slab of Si(110) whose top-layer atoms are each capped with one H, etch step (*Si)(*SiH)2SiH + H2O(g) + H2O(g) → (*Si)(*SiH)2Si(OH) + H2(g) + H2O(g) (H2O replacing H, with a second H2O as the proton's relay), computational cell spanning 1.25 nm² in the surface plane / HSE06-D3(BJ)//r2SCAN+rVV10 (remark: its k-points omit Γ, so the gap may be too wide) / lowest unoccupied level of the slab (after the step, with any gaseous product gone, relative to vacuum) -3.11 eV